{"compound": "monoclinic HfO2", "system": "(W(Hf) + H(i)) complex", "method": "PBE0", "pairing energy (> 0 is attractive) for W(Hf) (q = +2) + H(i) (q = +1) → (W(Hf)–H(i)) (q = +3) [eV]": -0.28, "pairing energy (> 0 is attractive) for W(Hf) (q = +1) + H(i) (q = +1) → (W(Hf)–H(i)) (q = +2) [eV]": -0.11, "pairing energy (> 0 is attractive) for W(Hf) (q = 0) + H(i) (q = +1) → (W(Hf)–H(i)) (q = +1) [eV]": 0.11, "pairing energy (> 0 is attractive) for W(Hf) (q = +1) + H(i) (q = -1) → (W(Hf)–H(i)) (q = 0) [eV]": 1.31, "pairing energy (> 0 is attractive) for W(Hf) (q = 0) + H(i) (q = -1) → (W(Hf)–H(i)) (q = -1) [eV]": 0.07}